Relaxed structures from a DFT study of a vacancy of Be next to a vacancy of Be in BeO (P63mc)

They can include metastable forms and reference structures, such as a clean host or a free molecule. Learned potentials proposed many of the starting structures, and made any amorphous part.

A periodic cell (Be148O150, net moment 2 μB), relaxed in HSE06:
298
Lattice="13.4213 0 0 -6.7107 11.6232 0 0 0 13.0724" pbc="T T T"
Be 10.742 1.57 0.005
Be 3.987 3.782 0.029
Be 6.719 3.874 0.004
Be -0.102 6.137 0.009
Be -2.76 6.246 0.009
Be 8.035 6.212 0.004
Be 5.403 6.253 0.044
Be -4.036 8.535 0.002
Be 6.702 8.533 0.003
Be -5.348 10.826 0.001
Be -2.666 10.83 -0.001
Be 0.011 10.836 0
Be 5.361 10.832 0.004
Be 0.044 1.325 0.09
O 5.377 1.544 1.647
O 0.006 1.555 1.638
O 8.058 1.55 1.646
O 10.741 1.557 1.648
O -1.348 3.885 1.633
O 6.718 3.877 1.65
O 9.395 3.88 1.642
O -0.013 6.188 1.639
O 8.044 6.205 1.649
O -4.033 8.528 1.65
O -1.342 8.514 1.642
O 1.34 8.516 1.648
O 4.032 8.53 1.65
O -2.678 10.836 1.649
O 0.002 10.844 1.649
O 2.686 10.849 1.646
O -5.366 10.853 1.648
O 5.372 10.858 1.647
O 2.698 1.536 1.656
O 4.039 3.857 1.658
O -2.705 6.209 1.657
O 5.372 6.206 1.656
O 6.708 8.531 1.65
O 2.696 6.186 1.764
O 1.352 3.865 1.879
Be 2.692 7.708 2.145
Be 1.374 0.768 2.198
Be 4.044 0.758 2.178
Be 6.717 0.766 2.178
Be 9.391 0.769 2.178
Be 12.058 0.764 2.194
Be -0.066 3.081 2.186
Be 2.763 3.056 2.194
Be 5.383 3.096 2.182
Be 8.053 3.098 2.179
Be 10.723 3.105 2.178
Be -1.353 5.44 2.19
Be 3.994 5.438 2.177
Be 6.704 5.427 2.188
Be 9.382 5.431 2.185
Be 1.378 5.515 2.17
Be 0.008 7.75 2.168
Be -2.688 7.756 2.183
Be 5.356 7.755 2.186
Be 8.046 7.754 2.184
Be -4.02 10.071 2.184
Be -1.333 10.064 2.177
Be 1.346 10.057 2.172
Be 4.02 10.062 2.178
Be 6.71 10.073 2.185
O 1.343 0.774 3.828
O 4.032 0.769 3.826
O 6.715 0.771 3.825
O 9.397 0.775 3.825
O 12.08 0.777 3.825
O -0.01 3.094 3.821
O 2.691 3.092 3.836
O 5.376 3.092 3.828
O 8.055 3.098 3.824
O 10.735 3.101 3.821
O -1.352 5.425 3.826
O 1.325 5.415 3.845
O 4.044 5.412 3.849
O 6.712 5.423 3.831
O 9.388 5.425 3.828
O -0.001 7.744 3.822
O 5.368 7.75 3.833
O -2.688 7.752 3.827
O 2.687 7.759 3.843
O 8.05 7.751 3.828
O -4.027 10.075 3.828
O -1.339 10.069 3.825
O 1.344 10.072 3.826
O 4.029 10.077 3.828
O 6.71 10.076 3.828
Be 2.694 6.204 4.338
Be 0 1.54 4.365
Be 2.692 1.537 4.365
Be 5.376 1.545 4.359
Be 8.054 1.547 4.358
Be 10.732 1.55 4.36
Be -1.355 3.882 4.361
Be 1.343 3.877 4.371
Be 4.043 3.88 4.366
Be 6.713 3.873 4.36
Be 9.389 3.876 4.358
Be -2.694 6.204 4.358
Be -0.007 6.202 4.361
Be 5.367 6.198 4.364
Be 8.047 6.201 4.361
Be -4.029 8.525 4.361
Be -1.339 8.521 4.357
Be 1.349 8.519 4.355
Be 4.019 8.522 4.361
Be 6.706 8.523 4.361
Be -5.369 10.843 4.364
Be -2.678 10.842 4.36
Be 0.005 10.843 4.357
Be 2.683 10.844 4.357
Be 5.365 10.844 4.363
O -0.001 1.549 6.002
O 2.686 1.541 6.002
O 5.371 1.545 6.004
O 8.054 1.549 6.004
O 10.737 1.55 6.004
O -1.346 3.875 5.998
O 1.341 3.868 6.003
O 4.031 3.87 6.007
O 6.712 3.873 6.004
O 9.392 3.875 6.001
O -2.691 6.201 6.001
O -0.006 6.199 6.002
O 2.683 6.197 6.002
O 5.368 6.2 6.013
O 8.049 6.202 6.005
O -4.03 8.526 6.005
O -1.344 8.522 6.002
O 1.339 8.522 6.008
O 4.025 8.526 6.012
O 6.709 8.527 6.006
O -5.37 10.85 6.007
O -2.683 10.844 6.004
O 0.001 10.846 6.004
O 2.684 10.848 6.005
O 5.368 10.852 6.008
Be 1.342 0.774 6.541
Be 4.032 0.769 6.538
Be 6.713 0.77 6.538
Be 9.394 0.772 6.538
Be 12.078 0.775 6.541
Be -0.004 3.099 6.531
Be 2.692 3.092 6.528
Be 5.373 3.095 6.537
Be 8.051 3.098 6.537
Be 10.731 3.099 6.533
Be -1.348 5.43 6.53
Be 1.343 5.429 6.528
Be 4.02 5.426 6.536
Be 6.707 5.424 6.537
Be 9.389 5.426 6.534
Be -0.001 7.75 6.537
Be 2.682 7.744 6.539
Be -2.687 7.753 6.534
Be 5.365 7.751 6.539
Be 8.048 7.752 6.537
Be -4.026 10.074 6.538
Be -1.34 10.07 6.537
Be 1.342 10.069 6.538
Be 4.024 10.072 6.541
Be 6.708 10.074 6.54
O 1.336 0.78 8.187
O 4.031 0.769 8.18
O 6.714 0.771 8.183
O 9.397 0.775 8.185
O 12.082 0.782 8.191
O -0.007 3.101 8.169
O 2.695 3.088 8.159
O 5.374 3.094 8.179
O 8.052 3.099 8.183
O 10.729 3.101 8.176
O -1.354 5.43 8.169
O 1.337 5.424 8.171
O 4.016 5.425 8.19
O 6.706 5.423 8.182
O 9.385 5.426 8.178
O -0.005 7.745 8.18
O 2.681 7.739 8.192
O -2.691 7.754 8.178
O 5.368 7.751 8.181
O 8.047 7.752 8.182
O -4.03 10.078 8.183
O -1.341 10.069 8.183
O 1.344 10.071 8.183
O 4.027 10.077 8.186
O 6.708 10.078 8.186
Be 2.691 1.545 8.714
Be 5.372 1.545 8.716
Be 8.053 1.548 8.716
Be 0 1.564 8.718
Be 10.734 1.553 8.714
Be -1.354 3.885 8.692
Be 1.36 3.866 8.672
Be 4.029 3.866 8.704
Be 6.709 3.873 8.714
Be 9.389 3.878 8.712
Be -2.698 6.207 8.704
Be -0.007 6.196 8.706
Be 2.666 6.194 8.732
Be 5.363 6.203 8.705
Be 8.044 6.203 8.711
Be -4.032 8.528 8.713
Be -1.343 8.52 8.717
Be 1.339 8.519 8.722
Be 4.022 8.522 8.721
Be 6.704 8.527 8.716
Be -2.681 10.845 8.716
Be 0.003 10.843 8.718
Be 2.683 10.845 8.72
Be -5.371 10.852 8.717
Be 5.366 10.852 8.72
O 2.693 1.528 10.349
O 1.375 3.845 10.281
O -1.359 3.898 10.329
O 4.04 3.868 10.339
O -2.714 6.214 10.345
O 5.356 6.203 10.35
O 5.374 1.545 10.362
O 0.003 1.597 10.396
O 8.057 1.55 10.362
O 10.741 1.559 10.365
O 6.713 3.877 10.361
O 9.392 3.881 10.361
O -0.016 6.178 10.351
O 2.642 6.161 10.417
O 8.037 6.207 10.358
O -4.038 8.531 10.358
O -1.345 8.513 10.363
O 1.328 8.517 10.352
O 4.03 8.525 10.351
O 6.705 8.532 10.363
O -2.68 10.838 10.36
O 0.001 10.845 10.36
O 2.684 10.849 10.364
O -5.373 10.859 10.364
O 5.373 10.868 10.368
Be 0.028 3.188 10.813
Be 4.005 5.416 10.824
Be 1.352 0.79 10.885
Be 4.034 0.764 10.898
Be 6.715 0.768 10.894
Be 9.397 0.773 10.895
Be 12.087 0.796 10.887
Be 2.707 3.077 10.932
Be 5.371 3.095 10.893
Be 8.053 3.1 10.892
Be 10.739 3.111 10.879
Be 1.293 5.326 10.874
Be 6.699 5.428 10.885
Be 9.375 5.434 10.888
Be -1.385 5.45 10.878
Be 0.008 7.728 10.893
Be 2.674 7.747 10.95
Be -2.697 7.76 10.89
Be 5.355 7.755 10.893
Be 8.042 7.757 10.892
Be -4.026 10.078 10.888
Be -1.335 10.063 10.894
Be 1.342 10.059 10.903
Be 4.024 10.07 10.899
Be 6.708 10.081 10.892
O 0.096 3.639 12.433
O 4.054 0.734 12.543
O 1.352 0.771 12.544
O 6.723 0.771 12.54
O 9.413 0.787 12.542
O 12.114 0.817 12.55
O 2.808 3.006 12.501
O 5.403 3.097 12.541
O 8.066 3.102 12.54
O 10.77 3.119 12.534
O 0.876 4.896 12.488
O 4.2 5.319 12.483
O 6.699 5.43 12.54
O 9.354 5.435 12.538
O -1.483 5.5 12.535
O 0.014 7.68 12.535
O -2.708 7.773 12.539
O 5.372 7.756 12.541
O 8.043 7.758 12.542
O 2.695 7.853 12.497
O -1.328 10.05 12.54
O -4.025 10.074 12.538
O 1.335 10.08 12.542
O 4.044 10.103 12.54
O 6.714 10.086 12.545
Be 5.379 1.534 13.069
Be 8.06 1.548 13.071
Be 2.718 1.568 13.06
Be 9.39 3.887 13.068
Be -1.394 4.003 13.067
Be -1.329 8.502 13.066
Be 1.384 8.473 13.065
Be 3.986 8.504 13.065
Be 2.683 10.841 13.067

A periodic cell (Be148O150, charge -1, net moment 3 μB), relaxed in HSE06:
298
Lattice="13.4213 0 0 -6.7107 11.6232 0 0 0 13.0724" pbc="T T T"
Be 2.681 1.561 -0.001
Be 5.369 1.552 -0.001
Be 6.659 8.443 0.031
Be -4.023 8.524 0.004
Be -5.327 10.903 0.041
Be -2.677 10.857 0.002
Be 2.672 10.855 0.005
O 5.368 1.549 1.648
O 8.052 1.549 1.647
O 10.737 1.549 1.648
O 0.006 1.555 1.649
O 2.686 1.552 1.648
O -1.343 3.875 1.646
O 4.027 3.873 1.648
O 6.712 3.867 1.65
O 9.393 3.874 1.648
O -2.686 6.2 1.648
O -0.003 6.2 1.648
O 8.054 6.197 1.648
O -0.002 10.849 1.648
O -2.683 10.851 1.648
O 2.679 10.853 1.649
O 1.343 3.873 1.65
O 2.679 6.193 1.652
O 5.372 6.187 1.656
O -4.023 8.527 1.652
O -1.349 8.527 1.65
O 1.328 8.524 1.655
O 6.719 8.514 1.661
O -5.359 10.854 1.655
O 5.392 10.848 1.792
O 4.022 8.517 1.854
Be 12.089 0.741 2.152
Be 1.332 0.782 2.182
Be 4.025 0.778 2.178
Be 6.713 0.775 2.176
Be 9.404 0.78 2.172
Be -0.002 3.092 2.172
Be 2.683 3.101 2.176
Be 5.368 3.099 2.177
Be 8.055 3.096 2.177
Be 10.74 3.088 2.17
Be -1.342 5.42 2.174
Be 1.338 5.417 2.172
Be 4.025 5.423 2.173
Be 6.713 5.414 2.174
Be 9.396 5.421 2.176
Be -2.685 7.748 2.18
Be -0.01 7.749 2.174
Be 2.616 7.712 2.172
Be 5.429 7.709 2.181
Be 8.06 7.749 2.182
Be -4.027 10.076 2.185
Be -1.342 10.075 2.179
Be 1.346 10.074 2.177
Be 6.682 10.09 2.182
Be 4.066 10.165 2.152
O 1.344 0.776 3.831
O 4.027 0.775 3.827
O 6.71 0.775 3.825
O 9.395 0.774 3.827
O 12.081 0.792 3.85
O 0.001 3.103 3.827
O 2.684 3.1 3.827
O 5.368 3.098 3.826
O 8.053 3.098 3.826
O 10.736 3.102 3.825
O -1.343 5.425 3.825
O 1.34 5.423 3.826
O 4.025 5.421 3.828
O 6.712 5.42 3.827
O 9.396 5.423 3.826
O -2.684 7.748 3.828
O -0.004 7.748 3.827
O 2.677 7.743 3.827
O 5.372 7.744 3.832
O 8.058 7.743 3.831
O -4.02 10.073 3.83
O -1.343 10.074 3.827
O 1.337 10.073 3.828
O 4.011 10.062 3.844
O 6.733 10.061 3.857
Be 5.376 10.852 4.331
Be 5.369 1.55 4.357
Be 8.056 1.548 4.355
Be 10.743 1.55 4.356
Be -0.005 1.552 4.358
Be 2.682 1.55 4.357
Be -1.343 3.872 4.354
Be 1.339 3.873 4.356
Be 4.025 3.872 4.357
Be 6.712 3.871 4.357
Be 9.397 3.872 4.355
Be -2.684 6.197 4.357
Be -0.002 6.197 4.356
Be 2.682 6.19 4.359
Be 5.368 6.19 4.36
Be 8.055 6.195 4.358
Be -4.025 8.523 4.36
Be -1.343 8.523 4.358
Be 1.335 8.527 4.359
Be 4.023 8.525 4.368
Be 6.721 8.527 4.367
Be -5.366 10.847 4.364
Be -2.683 10.849 4.359
Be -0.001 10.849 4.357
Be 2.68 10.847 4.358
O 0.003 1.553 6.008
O 2.687 1.552 6.004
O 5.368 1.55 6.004
O 8.05 1.55 6.002
O 10.734 1.553 6.006
O -1.343 3.876 6.003
O 1.343 3.876 6.004
O 4.026 3.874 6.004
O 6.71 3.873 6.004
O 9.394 3.875 6.003
O -2.685 6.199 6.005
O -0.001 6.199 6.004
O 2.683 6.198 6.004
O 5.368 6.196 6.004
O 8.053 6.197 6.005
O -4.026 8.523 6.005
O -1.343 8.524 6.005
O 1.341 8.523 6.003
O 4.025 8.518 6.007
O 6.711 8.518 6.011
O -2.683 10.849 6.005
O -0.002 10.849 6.003
O 2.681 10.848 6.005
O 5.368 10.847 6.001
O -5.364 10.85 6.011
Be 1.342 0.778 6.536
Be 4.026 0.776 6.537
Be 6.711 0.775 6.536
Be 9.395 0.776 6.535
Be 12.078 0.774 6.531
Be 0 3.1 6.537
Be 2.684 3.101 6.537
Be 5.368 3.1 6.537
Be 8.053 3.099 6.536
Be 10.737 3.099 6.537
Be -1.342 5.423 6.538
Be 1.341 5.424 6.539
Be 4.025 5.423 6.54
Be 6.711 5.423 6.539
Be 9.395 5.423 6.538
Be -2.684 7.748 6.538
Be 0 7.748 6.539
Be 2.683 7.748 6.544
Be 5.367 7.746 6.543
Be 8.053 7.746 6.539
Be -4.025 10.074 6.537
Be -1.342 10.074 6.537
Be 1.341 10.073 6.537
Be 4.028 10.074 6.535
Be 6.707 10.075 6.532
O 1.345 0.778 8.177
O 4.027 0.776 8.182
O 6.709 0.776 8.181
O 9.391 0.777 8.174
O 12.078 0.776 8.176
O -0.001 3.104 8.179
O 2.684 3.101 8.181
O 5.368 3.099 8.181
O 8.052 3.1 8.181
O 10.736 3.103 8.179
O -1.343 5.426 8.183
O 1.34 5.426 8.181
O 4.025 5.423 8.18
O 6.711 5.423 8.181
O 9.394 5.425 8.183
O -2.685 7.749 8.182
O -0.002 7.749 8.181
O 2.682 7.749 8.182
O 5.366 7.746 8.18
O 8.055 7.747 8.18
O -4.024 10.073 8.18
O -1.343 10.074 8.182
O 1.338 10.073 8.176
O 4.025 10.072 8.18
O 6.71 10.075 8.178
Be 8.054 1.549 8.716
Be -0.002 1.552 8.715
Be 2.683 1.553 8.716
Be 5.369 1.551 8.716
Be 10.735 1.55 8.715
Be -1.343 3.874 8.719
Be 1.34 3.877 8.719
Be 4.025 3.877 8.719
Be 6.711 3.875 8.718
Be 9.395 3.874 8.718
Be -2.685 6.199 8.718
Be 0.001 6.2 8.72
Be 2.684 6.202 8.727
Be 5.366 6.199 8.725
Be 8.051 6.198 8.719
Be -4.028 8.523 8.716
Be -1.342 8.523 8.717
Be 1.343 8.524 8.724
Be 4.025 8.52 8.735
Be 6.706 8.519 8.711
Be -2.684 10.85 8.715
Be 0.001 10.848 8.716
Be 2.681 10.849 8.711
Be -5.367 10.853 8.702
Be 5.363 10.853 8.712
O 0.011 1.556 10.344
O 10.726 1.555 10.344
O 6.716 8.527 10.341
O -5.365 10.854 10.346
O 2.676 10.853 10.339
O 5.367 1.55 10.36
O 2.686 1.551 10.36
O 8.049 1.55 10.358
O -1.343 3.875 10.36
O 1.343 3.876 10.358
O 4.026 3.871 10.36
O 6.71 3.871 10.359
O 9.391 3.877 10.359
O -2.686 6.201 10.361
O -0.002 6.201 10.362
O 2.685 6.194 10.356
O 5.367 6.188 10.353
O 8.051 6.201 10.362
O -4.027 8.528 10.36
O -1.347 8.527 10.359
O 1.333 8.532 10.354
O 4.026 8.522 10.368
O 5.37 10.849 10.358
O -2.686 10.851 10.36
O -0.005 10.852 10.359
Be 6.698 10.076 10.814
Be 1.336 0.783 10.891
Be 4.025 0.779 10.894
Be 6.712 0.775 10.894
Be 9.4 0.771 10.891
Be 12.078 0.786 10.932
Be 0.001 3.097 10.901
Be 2.683 3.104 10.894
Be 5.367 3.102 10.894
Be 8.053 3.098 10.894
Be 10.736 3.093 10.901
Be -1.341 5.424 10.897
Be 1.348 5.429 10.903
Be 4.025 5.431 10.898
Be 6.703 5.425 10.902
Be 9.392 5.424 10.896
Be -2.686 7.751 10.895
Be 0.004 7.753 10.901
Be 8.045 7.752 10.895
Be -4.028 10.077 10.886
Be -1.342 10.075 10.893
Be 1.347 10.072 10.893
Be 4.03 10.063 10.882
Be 5.36 7.747 10.959
Be 2.689 7.756 10.954
O 1.347 0.78 12.538
O 4.026 0.778 12.541
O 6.708 0.776 12.54
O 9.39 0.775 12.535
O 12.081 0.886 12.486
O 0.009 3.116 12.539
O 2.686 3.1 12.539
O 5.367 3.096 12.54
O 8.054 3.092 12.539
O 10.725 3.118 12.539
O -1.347 5.427 12.54
O 1.332 5.412 12.542
O 4.024 5.419 12.539
O 6.727 5.392 12.542
O 9.394 5.427 12.54
O 2.573 7.707 12.522
O 5.484 7.667 12.517
O -2.688 7.753 12.541
O -0.033 7.753 12.541
O 8.079 7.755 12.542
O 6.886 9.977 12.475
O -4.026 10.081 12.54
O -1.348 10.078 12.54
O 1.33 10.079 12.539
O 3.97 10.104 12.493
Be -0.041 1.532 13.062
Be 8.061 1.547 13.069
Be 10.773 1.521 13.06
Be -1.343 3.869 13.064
Be 1.338 3.878 13.07
Be 4.025 3.885 13.068
Be 6.714 3.867 13.07
Be 9.397 3.871 13.07
Be -2.685 6.199 13.07
Be 0.002 6.202 13.064
Be 2.688 6.242 13.054
Be 5.364 6.22 13.054
Be 8.047 6.191 13.068
Be -1.347 8.524 13.071
Be 1.358 8.51 13.057
Be 0.001 10.848 13.07

A periodic cell (Be148O150, charge -2, net moment 2 μB), relaxed in HSE06:
298
Lattice="13.4213 0 0 -6.7107 11.6232 0 0 0 13.0724" pbc="T T T"
Be -0.001 1.55 0.008
Be 2.694 1.554 0.004
Be 5.371 1.551 0.001
Be 8.049 1.556 0.001
Be -1.343 3.874 -0.001
Be 1.34 3.874 0.002
Be 4.026 3.886 0.001
Be 6.71 3.889 0
Be 9.393 3.877 0
Be 5.363 6.204 0.017
Be -1.339 8.518 0.001
Be -2.677 10.84 0.002
Be 5.263 10.823 0.041
Be -5.308 10.855 0.044
O 2.687 1.551 1.649
O 5.367 1.551 1.648
O 10.735 1.552 1.648
O -1.342 3.873 1.648
O 4.026 3.873 1.648
O 6.709 3.876 1.648
O 9.394 3.873 1.649
O -2.685 6.199 1.646
O -0.001 6.197 1.647
O 5.368 6.194 1.648
O 8.052 6.2 1.648
O -4.021 8.527 1.649
O -2.682 10.85 1.649
O -0.002 10.851 1.648
O 0.003 1.551 1.654
O 8.047 1.555 1.651
O 1.341 3.869 1.651
O 2.681 6.19 1.652
O -1.343 8.526 1.651
O 1.338 8.525 1.65
O -5.358 10.857 1.656
O 2.676 10.855 1.653
O 5.363 10.858 1.661
O 4.023 8.524 1.829
O 6.714 8.547 1.801
Be 5.366 7.809 2.128
Be 1.341 0.773 2.185
Be 4.028 0.773 2.178
Be 6.713 0.772 2.175
Be 9.394 0.762 2.172
Be 12.075 0.762 2.181
Be 0 3.099 2.179
Be 2.686 3.105 2.178
Be 5.368 3.107 2.175
Be 8.049 3.104 2.176
Be 10.734 3.098 2.175
Be -1.342 5.429 2.173
Be 1.351 5.433 2.172
Be 4.028 5.448 2.173
Be 6.705 5.448 2.172
Be 9.383 5.435 2.17
Be -2.692 7.753 2.171
Be 0.013 7.754 2.17
Be 2.726 7.77 2.156
Be 8.009 7.777 2.154
Be 4.024 10.024 2.165
Be 6.694 10.038 2.183
Be -4.03 10.061 2.181
Be -1.338 10.071 2.175
Be 1.356 10.064 2.168
O 1.345 0.782 3.831
O 4.027 0.776 3.827
O 6.709 0.776 3.826
O 9.391 0.783 3.829
O 12.078 0.788 3.833
O -0.001 3.102 3.829
O 2.684 3.1 3.827
O 5.368 3.099 3.826
O 8.052 3.101 3.827
O 10.736 3.102 3.826
O -1.344 5.423 3.825
O 1.337 5.419 3.828
O 4.024 5.421 3.831
O 6.713 5.421 3.83
O 9.397 5.422 3.826
O -2.681 7.748 3.827
O -0.006 7.747 3.828
O -4.025 10.075 3.832
O -1.343 10.075 3.827
O 1.339 10.074 3.83
O 2.658 7.735 3.861
O 5.375 7.732 3.887
O 8.074 7.741 3.853
O 4.024 10.101 3.864
O 6.711 10.102 3.863
Be 4.028 8.52 4.318
Be 6.707 8.52 4.33
Be -0.003 1.551 4.357
Be 2.685 1.553 4.357
Be 5.37 1.552 4.355
Be 8.053 1.551 4.354
Be 10.734 1.55 4.355
Be -1.344 3.877 4.355
Be 1.341 3.878 4.355
Be 4.027 3.882 4.353
Be 6.71 3.882 4.353
Be 9.394 3.878 4.353
Be -2.686 6.201 4.352
Be 0.001 6.201 4.352
Be 2.682 6.206 4.357
Be 5.369 6.21 4.359
Be 8.053 6.206 4.354
Be -4.03 8.518 4.357
Be -1.342 8.521 4.352
Be 1.345 8.519 4.357
Be -5.375 10.849 4.362
Be -2.685 10.846 4.355
Be 0.004 10.845 4.353
Be 2.689 10.848 4.358
Be 5.363 10.851 4.366
O 0.001 1.553 6.006
O 2.686 1.551 6.006
O 5.368 1.55 6.004
O 8.05 1.552 6.004
O 10.735 1.553 6.005
O -1.343 3.875 6.005
O 1.341 3.872 6.005
O 4.026 3.87 6.003
O 6.71 3.871 6.003
O 9.395 3.874 6.004
O -2.684 6.198 6.003
O -0.002 6.198 6.004
O 2.681 6.192 6.011
O 5.368 6.189 6.016
O 8.054 6.195 6.008
O -4.02 8.526 6.01
O -1.343 8.525 6.004
O 1.334 8.526 6.011
O 4.02 8.526 6.01
O 6.716 8.527 6.013
O -5.362 10.855 6.012
O -2.682 10.851 6.004
O -0.004 10.851 6.003
O 2.676 10.855 6.011
O 5.368 10.857 6.02
Be 1.342 0.776 6.536
Be 4.027 0.775 6.536
Be 6.711 0.775 6.535
Be 9.393 0.774 6.537
Be 12.077 0.775 6.538
Be 0 3.1 6.537
Be 2.685 3.101 6.536
Be 5.368 3.101 6.535
Be 8.051 3.1 6.535
Be 10.735 3.099 6.537
Be -1.342 5.426 6.537
Be 1.343 5.426 6.537
Be 4.026 5.425 6.536
Be 6.709 5.425 6.535
Be 9.393 5.425 6.536
Be -2.684 7.75 6.536
Be 0.001 7.75 6.537
Be 2.687 7.752 6.532
Be 5.365 7.754 6.523
Be 8.05 7.751 6.531
Be -4.024 10.073 6.535
Be -1.341 10.073 6.535
Be 1.341 10.073 6.537
Be 4.022 10.068 6.532
Be 6.71 10.07 6.531
O 1.343 0.779 8.182
O 4.027 0.776 8.182
O 6.709 0.776 8.181
O 9.393 0.78 8.18
O 12.078 0.782 8.18
O -0.001 3.1 8.183
O 2.683 3.098 8.182
O 5.368 3.098 8.181
O 8.052 3.1 8.181
O 10.737 3.1 8.183
O -1.343 5.422 8.183
O 1.337 5.421 8.18
O 4.023 5.417 8.175
O 6.713 5.419 8.175
O 9.398 5.421 8.18
O -2.682 7.746 8.18
O -0.004 7.746 8.18
O 2.68 7.747 8.179
O 5.367 7.748 8.177
O 8.056 7.746 8.178
O -4.022 10.076 8.178
O -1.343 10.074 8.181
O 1.336 10.075 8.177
O 4.022 10.075 8.178
O 6.714 10.074 8.179
Be -0.003 1.549 8.718
Be 8.053 1.55 8.719
Be 10.735 1.548 8.72
Be 2.684 1.551 8.716
Be 5.369 1.551 8.717
Be -1.343 3.875 8.719
Be 1.341 3.877 8.719
Be 4.026 3.877 8.717
Be 6.71 3.877 8.717
Be 9.394 3.875 8.718
Be -2.685 6.199 8.72
Be 0.001 6.2 8.721
Be 2.684 6.2 8.718
Be 5.367 6.197 8.706
Be 8.052 6.198 8.716
Be -4.026 8.521 8.716
Be -1.341 8.521 8.72
Be 1.343 8.523 8.72
Be 4.021 8.525 8.728
Be 6.711 8.517 8.708
Be -5.366 10.847 8.704
Be -2.683 10.846 8.717
Be 0.002 10.846 8.719
Be 2.682 10.846 8.72
Be 5.361 10.847 8.707
O 2.685 6.181 10.341
O 5.367 6.187 10.33
O 8.051 6.186 10.343
O -4.015 8.532 10.344
O 1.33 8.531 10.344
O -5.362 10.849 10.347
O 2.667 10.856 10.342
O 5.378 10.854 10.332
O 0.003 1.548 10.36
O 2.685 1.548 10.361
O 5.366 1.55 10.361
O 10.737 1.547 10.362
O 8.047 1.553 10.359
O -1.342 3.872 10.362
O 1.341 3.867 10.359
O 4.026 3.868 10.359
O 6.708 3.871 10.358
O 9.395 3.87 10.36
O -2.685 6.198 10.361
O 0 6.197 10.361
O -1.343 8.525 10.358
O 4.022 8.525 10.357
O 6.714 8.526 10.35
O -2.684 10.851 10.36
O -0.007 10.853 10.359
Be 6.702 10.059 10.817
Be 1.343 0.772 10.89
Be 4.028 0.773 10.896
Be 6.711 0.773 10.897
Be 9.391 0.765 10.906
Be 12.077 0.762 10.9
Be 0.001 3.097 10.898
Be 2.685 3.101 10.896
Be 5.368 3.102 10.897
Be 8.05 3.101 10.897
Be 10.735 3.095 10.899
Be -1.341 5.427 10.899
Be 1.35 5.428 10.905
Be 4.026 5.433 10.894
Be 6.706 5.434 10.893
Be 9.387 5.427 10.903
Be 2.683 7.747 10.945
Be 8.059 7.743 10.932
Be -2.687 7.752 10.903
Be 0.009 7.754 10.907
Be 5.356 7.758 10.872
Be -4.025 10.065 10.893
Be -1.339 10.071 10.896
Be 1.348 10.068 10.898
Be 4.017 10.072 10.948
O 1.35 0.773 12.541
O 4.028 0.774 12.541
O 6.705 0.777 12.54
O 9.372 0.81 12.541
O 12.1 0.797 12.542
O 0.001 3.093 12.542
O 2.685 3.093 12.54
O 5.367 3.098 12.541
O 8.045 3.107 12.54
O 10.739 3.098 12.541
O -1.344 5.418 12.54
O 1.325 5.39 12.54
O 4.026 5.416 12.534
O 6.708 5.423 12.533
O 9.405 5.404 12.54
O -2.666 7.75 12.54
O -0.025 7.747 12.541
O 2.565 7.662 12.484
O 5.401 7.686 12.468
O 8.155 7.692 12.482
O -4.021 10.077 12.538
O -1.342 10.076 12.539
O 1.334 10.075 12.533
O 4.011 10.237 12.483
O 6.712 10.27 12.477
Be 10.727 1.543 13.07
Be -2.69 6.202 13.066
Be 0.007 6.203 13.065
Be 2.683 6.238 13.064
Be 8.042 6.247 13.063
Be -4.065 8.496 13.065
Be 1.396 8.502 13.061
Be 0.013 10.839 13.07
Be 2.708 10.821 13.063
